DFT results

crystal	space group	theory	result
Rb3NaFe2Cl8	C2/m	r²SCAN+U+rVV10	mean Bader charge (Rb) 0.88 e; mean Bader charge (Na) 0.88 e; mean Bader charge (Fe) 1.31 e; mean Bader charge (Cl) -0.77 e
Ba4Mg3H14	P-62m	r2SCAN meta-GGA	mean Bader charge (Ba) 1.45 e; mean Bader charge (Mg) 1.66 e; mean Bader charge (H) -0.77 e
Sr5Pa3O12	P-62m	r2SCAN meta-GGA	mean Bader charge (Sr) 1.60 e; mean Bader charge (Pa) 2.77 e; mean Bader charge (O) -1.36 e
Ca2MnF6	P4_2/mnm	r²SCAN+U	mean Bader charge (Ca) 1.69 e; mean Bader charge (Mn) 1.66 e; mean Bader charge (F) -0.84 e
TlZnCrF6	P312	r²SCAN+U	mean Bader charge (Tl) 0.93 e; mean Bader charge (Zn) 1.51 e; mean Bader charge (Cr) 2.05 e; mean Bader charge (F) -0.75 e
RbInI4	R3c	r²SCAN+rVV10	mean Bader charge (Rb) 0.84 e; mean Bader charge (In) 1.14 e; mean Bader charge (I) -0.50 e
Rb2Eu(CO3)2	R-3m	r2SCAN meta-GGA	mean Bader charge (Rb) 0.87 e; mean Bader charge (Eu) 1.68 e; mean Bader charge (C) 2.34 e; mean Bader charge (O) -1.35 e
Mg3Pd2Zn2Ga4	P-3m1	r2SCAN meta-GGA	mean Bader charge (Mg) 1.59 e; mean Bader charge (Pd) -1.48 e; mean Bader charge (Zn) -0.08 e; mean Bader charge (Ga) -0.41 e